First-principles data

compound, space group, method, result
Ag3 Ir1 O4, P4_122, r²SCAN, "electron effective mass for density of states calculations 4.7 m_0; conduction band effective density of states N_c at 300 K 2.6e+20 per cm³; E(next same-spin CB) − E(lowest CB) 0.02 eV; effective mass of holes 6.7 m_0; m*_DOS,h 12 m_0; valence band effective density of states N_v at 300 K 1e+21 per cm³"
C15H11ClN2O3, P-1, r2SCAN+rVV10, "electron effective mass for density of states calculations 7.6 m_0; conduction band effective density of states N_c at 300 K 5.2e+20 per cm³; energy offset of the second conduction band from the first 0.00 eV; m*_DOS,h 16 m_0; valence band effective density of states N_v at 300 K 1.6e+21 per cm³; energy separation between the two highest valence bands 0.11 eV"